Calculated properties

## rhombohedral InF₃ [R3̄c, rhombohedral]
PBE results
c: 14.53 Å
ρ: 4.355 g/cm3
mean NN distance: 2.096 Å
mean separation ⟨d⟩ between indium and its 6 closest neighbors: 2.096 Å
measured: a = 5.419, c = 14.43 Å (VF3 type), density 4.39 g/cm³ (hexagonal, 298 K)

## trigonal Zr₂NbC₂N [P3̄m1, trigonal], Nb-site Ta (TaNb), 1 out of 4
PBEsol results
DOS near EF (about ±0.4 eV): 0.274 states/eV per atom

## tetragonal RbNaF₂ [P4/mmm, tetragonal], (110) facet, film thickness 5.3 Å
HSE06@PBE results
computed lowest direct bandgap: 6.322 eV

## monoclinic Ni₂GeSi [P2₁, monoclinic]
PBE results
smallest interatomic separation: 2.347 Å

## tetragonal Hf₂ZrSnO₈ [I4̄2m, tetragonal]
PBEsol results
remark: doubtful
computed Eg: 3.65 eV

## monoclinic Sc₂O₃ [C2/m, monoclinic], (100) facet, film thickness 11.3 Å
MS2 results
E_vac − E_CBM: 2.38 eV

## cubic ZnO [F4̄3m, cubic]
HSE06@PBE results
computed lowest direct bandgap: 2.439 eV
measured: band gap 3.27 eV (zinc blende)

## orthorhombic Nb₂CTe [Imm2, orthorhombic], (100) facet, film thickness 8.0 Å
PBE results
E_vac − EF: 4.36 eV

## monoclinic GaInP₂ [Pm, monoclinic]
r2SCAN results
remark: doubtful: it includes the strain energy of another functional's geometry
ΔHf: -0.42 eV per atom

## ZrBrCl [P4/nmm], neutral Cl vacancy, 24-atom cell, from the pure elements
PBE results
E_f: 0.30 eV

## rhombohedral CdMnS₂ [R3m, rhombohedral], neutral missing Cd atom (VCd), 28-site supercell, all Δμ = 0 relative to the elemental phases
PET-OMat-S+D3(BJ) (machine-learned potential) results
E_f: 2.27 eV

## rhombohedral AuInTe₂ [R3m, rhombohedral], In-site Si (SiIn), 25% Si substitution
PBEsol results
DOS near EF (about ±0.4 eV): 0.283 states/eV per atom